DFT results

HgInAlSe$_4$ (I$\bar{4}$) was studied in derived from AMSET without the carriers' screening of phonons (r²SCAN's bands fitted to HSE06's, with spin-orbit coupling), and from the phonons' Boltzmann equation (r²SCAN+rVV10), where its peak figure of merit with holes at 600 K for the lattice scaled from 300 K equals 0.21.